Calculated properties

SiHSiH adsorbed on Ru(10-11) by r²SCAN+rVV10//rev-vdW-DF2 (remark: the same calculation in rev-vdW-DF2 missed its lab check; an adsorbate has partly split) → energy of formation from SiH4(g) and H2(g) -5.16 eV
P solute at the Σ7(321)[-111] STGB of fcc Rh, most stable solute configuration, Γ = 1/0.81 atoms/nm² by r2SCAN → closest P-Rh separation at the solute atom 2.24 Å, P solute charge from Bader analysis 0.15 e, Voronoi cell volume of the P solute 10.7 Å3
vacant O site near the boundary between non-crystalline ZrO2 and non-crystalline Al2O3, a-Al2O3 side, 3.0 Å from interface 1, site with 3 Al nearest neighbors by HSE06 (remark: one site in one model) → net spin magnetic moment in charge state +1 1 Bohr magnetons, d_min(Al–Al) across the vacancy, q = +1 3.26 Å, Hirshfeld spin moment of the Al atom carrying the most spin, charge state +1 0.45 Bohr magnetons
a-Si3N4 slab terminated by NH2 (4.3 nm⁻²) and NH (4.3 nm⁻²), MoCl5 adsorbed on a full inhibitor layer of pinacolborane (bound by HBpin + H* → BC6H12O2* + H2; 1.7 per nm²), 1.16 nm² supercell by optB88-vdW//r²SCAN+rVV10 (remark: not checked against measurements; one patch of a glass that a learned potential made; the slab has a lower form) → adsorption energy of the intact molecule, negative when bound -1.10 eV
2H-tungsten diselenide (P63/mmc, no. 194), Si(Se) center by r²SCAN+rVV10 with HSE06 band edges (remark: a charge may not be stable) → lowest stable charge state -2 e
O interstitial in amorphous In-Ga-Zn-O (In:Ga:Zn = 2:1:2), site whose relaxed q = 0 state is a peroxy group, bonds in Å: first O to Zn 2.00 and In 2.14, second O to Zn 1.93 and In 2.27 by r2SCAN (remark: a learned potential made the glass; not checked against measurements, and a related check on crystals missed; a single hole may be bound too weakly; one site in one model) → E_c − ε(0/-) -0.04 eV, E_c − ε(-/2-) 0.49 eV, ε(0/-) − E_v 1.24 eV, ε(-/2-) − E_v 0.72 eV
Langmuir–Hinshelwood step Zn(C2H5)2* + MoO2F2* → Zn(C2H5)2F* + MoO2F* on Mo(110) by rev-vdW-DF2 (remark: this method missed its lab check; a lower path, on which other bonds change too, may exist; only an estimate, as no saddle converged) → reaction barrier referenced to the separately adsorbed reactants 0.65 eV
aqueous cleavage of the Ge-Cl bond of Ge(OH)3-Cl by HF with H3O⁺, microsolvated by 3 additional H2O, c(preassociated etchant) = 1 mol/L, associative path by r²SCAN-D4/SMD//B3LYP-D4 (remark: this method missed its lab check) → activation free energy at 25 °C (largest rise from the reactants or any earlier minimum) 42.3 kJ mol⁻¹, log10 of the per-bond transition state theory rate in s⁻¹ at 25 °C with 1 M preformed etchant complex 5.4
gaseous RuHF3⁺, doublet, cation of: trifluorohydridoruthenium by ωB97M-V//ωB97X-D3(BJ) → change in electronic energy from doublet to quartet 0.50 eV
SiI3 transfer from adsorbed cyclo[C(CH2CH3)(SiI3)CHCHCHCH] to the Ru/Si-terminated (110) surface of CsCl-type RuSi to leave adsorbed EtCp by RPBE//rev-vdW-DF2 (remark: a lower path, on which other bonds change too, may exist; only an estimate, as no saddle converged; the reactant is unbound in this method, so this means little) → E_TS − E_IS, with the adsorbed reactant as initial state 1.35 eV
As on Ga's site near the interface of Al2O3 on As-terminated In0.5Ga0.5As(001), 8.4 Å into the In0.5Ga0.5As from interface 2, the lower As-terminated (001) face of In0.5Ga0.5As against Al2O3, at a site bonded to 4 As by HSE06 (remark: one site in one model; this method missed its lab check) → effective U for charge state +1 0.27 eV
amorphous Al2O3 with 7.2 OH/nm², reaction O-H* + MoOCl4 → O-MoOCl3* + HCl at a full inhibitor layer of acetylacetone (enol) (bound by Hacac + OH* → C5H7O2* + H2O; 3.6 per nm²), 1.11 nm² supercell by r²SCAN+rVV10 (remark: not checked against measurements; from a constrained structure, not a true saddle; one patch of a glass that a learned potential made; the adsorbed precursor is ionized, so this holds only at about one per cell; the slab has a lower form) → ΔE‡ (from the adsorbed state) 2.11 eV